{"compound": "Ti2AgSi2", "space_group": "P4/mbm, No. 127", "method": "r²SCAN", "calculated density [g/cm³]": 5.65, "crystal binding energy relative to isolated atoms [eV per atom]": 4.78, "DOS at EF [per eV per atom]": 0.531}
{"compound": "MgVO3(112)", "space_group": "P-1, No. 2", "method": "r2SCAN+U", "ΔE_H* (anion site) [eV]": -0.36}
{"compound": "double perovskite Ba2ScTaO6", "method": "r²SCAN", "ΔHf [eV per atom]": -3.50}
{"compound": "MoNi2Rh", "space_group": "Pmm2, No. 25", "system": "C interstitial", "method": "r²SCAN", "single-atom carbon binding energy in the host [eV]": -0.99, "ΔV on adding one C atom [Å³]": 8.1, "C-induced change in net cell magnetic moment (one atom added) [μ_B]": 0.00}
{"compound": "TaRu2Be", "space_group": "Fm-3m, No. 225", "method": "r²SCAN", "K0 [GPa]": 251}
{"compound": "Sr5CdNb36O96", "space_group": "C2, No. 5", "method": "HSE06", "theoretical E_gap [eV]": 3.40}
{"compound": "ordered Sn0.5Ge0.5Te", "space_group": "Pm, No. 6", "system": "substitutional Sb on the Te site", "method": "the study of a defect (r2SCAN+rVV10, against HSE06's band edges)", "defect formation energy E_f (EF at midgap, most favorable chemical potentials) [eV]": 0.32, "E_form (lowest-energy defect site, midgap EF, growth conditions favouring the defect) [eV]": 0.32}
{"compound": "SrTaSe3(10-10)", "space_group": "P63/mmc, No. 194", "method": "r2SCAN+rVV10", "surface formation energy [J m⁻²]": 0.28}
{"compound": "La5AuTe4(001)", "space_group": "I4/mmm, No. 139", "method": "the study of adsorption in HSE06 (starting from r2SCAN+rVV10's structures)", "O adsorption energy (HSE06) [eV]": -1.12, "S adsorption energy (HSE06) [eV]": -1.38, "HSE06 adsorption energy difference ΔE_O* − ΔE_S* [eV]": 0.258}
{"compound": "GaSbO2", "space_group": "P63/mmc, No. 194", "method": "r²SCAN", "K0 [GPa]": 150}
{"compound": "NbO2 (niobium dioxide)", "space_group": "P21/c, No. 14", "method": "HSE06", "theoretical Eg (direct) [eV]": 1.67, "theoretical electronic band gap Eg with SOC included [eV]": 1.22, "calculated density [g/cm³]": 5.95, "energy relative to competing phases [meV per atom]": -11, "measured": "NbO2 (I41/a): band gap = 0.88 eV, density = 5.9 g/cm³ (X-ray)"}
{"compound": "KWN2", "space_group": "I-42d, No. 122", "method": "r²SCAN", "shear modulus [GPa]": 18, "elastic modulus (E) [GPa]": 49}
{"compound": "Ho2SnI2", "space_group": "R-3m", "method": "r2SCAN+rVV10", "remark": "4f moments left out", "total magnetic moment per atom [μB per atom]": 0.00}
{"compound": "Hf3O", "space_group": "R-3c, No. 167", "method": "r²SCAN", "shear modulus [GPa]": 85, "elastic modulus (E) [GPa]": 217}
{"compound": "RbCuF4", "space_group": "I4/mcm, No. 140", "method": "r2SCAN+U", "ΔHf [eV per atom]": -2.09}
{"compound": "CoMoC2O4N2H8", "space_group": "P21/c, No. 14", "system": "scheme: MBD-FI, parts: layers", "method": "HSE06 without dispersion (on r2SCAN+rVV10's structures)", "E_exf (HSE06, no dispersion) [meV/Å^2]": -0.7}
{"compound": "Rb4TlSbCl12", "space_group": "P4/mmm, No. 123", "method": "r2SCAN+rVV10", "elongation of the Wulff shape": 1, "degree of flatness of the equilibrium particle shape": 1.02, "area-weighted mean surface energy from the Wulff construction [J m⁻²]": 0.16, "nanoparticle formation energy (size 5 nm) [eV per atom]": -1.580}
{"compound": "Cd16Be7MoO24", "space_group": "Pm", "system": "(011) surface", "method": "r²SCAN", "surface formation energy [J m⁻²]": 0.81}
{"compound": "Mg7In5", "space_group": "C2/m, No. 12", "method": "r²SCAN", "elongation of the Wulff shape": 1.12, "degree of flatness of the equilibrium particle shape": 1.07, "relative area of the most exposed facet family in the Wulff construction [%]": 33, "area-weighted mean surface energy from the Wulff construction [J m⁻²]": 0.511, "nanoparticle formation energy (size 5 nm) [eV per atom]": 0.011, "degree of sphericity of the equilibrium crystal habit": 0.91}
{"compound": "Sr8Cu8BrF31", "space_group": "Cm, No. 8", "method": "r2SCAN+U", "ΔHf [eV per atom]": -3.01}
{"compound": "HfPd", "space_group": "Pm-3m", "system": "(211) surface", "method": "LDA", "surface formation energy [J m⁻²]": 1.91}
{"compound": "famatinite-type In0.25Ga0.75P", "method": "r²SCAN", "calculated density [g/cm³]": 4.32, "energy relative to competing phases [meV per atom]": 15, "crystal binding energy relative to isolated atoms [eV per atom]": 3.53}
{"compound": "Sc3Bi2P(10-12)", "space_group": "P-3m1, No. 164", "method": "r²SCAN", "WF [eV]": 4.19}
{"compound": "ordered In0.5Al0.5N(010)", "space_group": "Pmc21, No. 26", "method": "DD-RSH-CAM, as a correction to r2SCAN", "DD-RSH-CAM electron affinity [eV]": 3.17, "E_vac − E_VBM (DD-RSH-CAM, lowest-energy surface) [eV]": 6.12}